Calculated properties

Within r2SCAN+rVV10, In2GaAlP4 [P3m1] (at a pressure of 4 GPa) is found to have an atomic volume of 21.8 Å3/atom.